Calculated properties

Task: estimate the RPBE ΔSCF on r²SCAN+rVV10 geometries result for a C atom (in C3H5O; bonded to 2 H and 2 C) of reacted EtCOOH (split into C3H5O (on Ir and O) and OH (on Ir)) on 0.25 ML O(fcc)/Ir(111)-(2×2) (coverage = 0.98/nm2) (remark: its lab check passed, but had no case like this; other products may be lower).
Answer: C 1s BE (vs. EF, one-point calibration to experiment) 284.73 eV

Task: estimate the r²SCAN ΔSCF on r²SCAN+rVV10 geometries result for a C atom (in a molecule with no bond to the surface; bonded to H, N and 2 C; one of 2 alike) of intact adsorbed SiH3(NiPr2) on (101) surface of α-cristobalite SiO2 with a single-silanol density of 4.9 nm⁻² (coverage = 0.61/nm2) (remark: its lab check passed, but had no case like this).
Answer: C 1s binding energy (referenced to the vacuum level of the adsorbate-free surface, calibrated to one measured line) 291.44 eV